## hexagonal La₃MnInS₇ [P6₃]
r2SCAN and HSE06 results
highest electromechanical coupling k² in the thickness-shear mode: 11.9 %
maximum e31,f: 0.94 C m⁻²
highest piezoelectric harvester figure of merit: 4.0 GPa

## orthorhombic AgInTeSe [I2₁2₁2₁]
r2SCAN+rVV10 and r2SCAN results
highest electromechanical coupling k² in the thickness-shear mode: 2.0 %
maximum e31,f: 0.22 C m⁻²
highest piezoelectric harvester figure of merit: 0.4 GPa

## CuAu-ordered Ga₀.₅Al₀.₅As [P-4m2]
r2SCAN meta-GGA results
highest electromechanical coupling k² in the thickness-shear mode: 0.4 %
maximum e31,f: 0.15 C m⁻²
highest piezoelectric harvester figure of merit: 0.2 GPa

## tetragonal NiMnTeO₆ [P4₂nm]
r2SCAN+U and HSE06 results
highest electromechanical coupling k² in the thickness-shear mode: 0.0 %
maximum e31,f: 0.15 C m⁻²
highest piezoelectric harvester figure of merit: 0.19 GPa

## In2TeS2 [I41md]
r2SCAN+rVV10 and r2SCAN results
highest electromechanical coupling k² in the thickness-shear mode: 2.9 %
maximum e31,f: 0.21 C m⁻²
highest piezoelectric harvester figure of merit: 0.7 GPa

## monoclinic KGdGeS₄ [P2₁]
r2SCAN+rVV10 and HSE06 results
highest electromechanical coupling k² in the thickness-shear mode: 1.2 %
maximum e31,f: 0.18 C m⁻²
highest piezoelectric harvester figure of merit: 0.43 GPa

## orthorhombic GeO₂ [Ama2]
r2SCAN meta-GGA results
highest electromechanical coupling k² in the thickness-shear mode: 6.3 %
maximum e31,f: 0.24 C m⁻²
highest piezoelectric harvester figure of merit: 1.3 GPa

## Mg3Fe2O7 [Cmc21]
r2SCAN+U and HSE06 results
highest electromechanical coupling k² in the thickness-shear mode: 5.5 %
maximum e31,f: 1.01 C m⁻²
highest piezoelectric harvester figure of merit: 5.3 GPa

## hexagonal LiBaAs [P-6m2]
r2SCAN+rVV10 and r2SCAN results
highest electromechanical coupling k² in the thickness-shear mode: 2.5 %
maximum e31,f: 0.38 C m⁻²
highest piezoelectric harvester figure of merit: 1.2 GPa

## orthorhombic Hg₂CdS₃ [Cmc2₁]
r2SCAN+rVV10 and r2SCAN results
highest electromechanical coupling k² in the thickness-shear mode: 8.4 %
maximum e31,f: 0.78 C m⁻²
highest piezoelectric harvester figure of merit: 4.1 GPa

## rhombohedral Sb₂TeSe₂ [R3m]
r2SCAN+rVV10 and r2SCAN results
highest electromechanical coupling k² in the thickness-shear mode: 3.1 %
maximum e31,f: 1.95 C m⁻²
highest piezoelectric harvester figure of merit: 2.3 GPa

## tetragonal Na₅Dy₄Si₄O₁₆F [I-4]
r2SCAN meta-GGA results
highest electromechanical coupling k² in the thickness-shear mode: 0.6 %
maximum e31,f: 0.34 C m⁻²
highest piezoelectric harvester figure of merit: 0.98 GPa

## tetragonal MgGa₂SiN₄ [I-42m]
r2SCAN meta-GGA results
highest electromechanical coupling k² in the thickness-shear mode: 2.7 %
maximum e31,f: 0.73 C m⁻²
highest piezoelectric harvester figure of merit: 6.4 GPa

## tetragonal Ag₂MgSnSe₄ [I-42m]
r2SCAN+rVV10 and r2SCAN results
highest electromechanical coupling k² in the thickness-shear mode: 4.1 %
maximum e31,f: 0.30 C m⁻²
highest piezoelectric harvester figure of merit: 1.0 GPa